Computed values

| Compound | Case | Theory | Lowest Wiberg index between antimony and a hydroxo ligand | Maximum Sb–OH Wiberg bond index | Sb–Ow Wiberg bond index (min) | Largest Wiberg index between antimony and any aqua ligand |
|---|---|---|---|---|---|---|
| aqueous [Sb(OH)4(H2O)2]⁺ | distorted octahedral, singlet | ωB97M-V/SMD//B3LYP-D4 with no outer waters | 0.67 | 0.68 | 0.30 | 0.32 |